DFT results

RbClO3 in R3m | revPBE (remark: it relaxed far from the starting structure; the highest of several in any direction) | LO phonon at Γ 962 cm⁻¹
olivine-type lithium nickel phosphate | GGA-PBEsol (remark: the highest of several in any direction) | LO phonon at Γ 1121 cm⁻¹
rock-salt lanthanum monosulfide | PBE0 (remark: the same as its TO mode, since it is a metal in this method) | LO phonon at Γ 265 cm⁻¹
tetragonal potassium bifluoride | revPBE+D3 (remark: the highest of several in any direction) | LO phonon at Γ 1718 cm⁻¹
mercurous chloride (HgCl) in I4/mmm, #139 | PBE0 (remark: the highest of several in any direction) | LO phonon at Γ 301 cm⁻¹
pyrochlore neodymium zirconate | r²SCAN+D3 (remark: the highest of several) | LO phonon at Γ 673 cm⁻¹
3R-copper indium oxide | r²SCAN+rVV10 (remark: the highest of several in any direction) | LO phonon at Γ 724 cm⁻¹
eskolaite (chromia) | LDA (remark: the highest of several in any direction) | LO phonon at Γ 691 cm⁻¹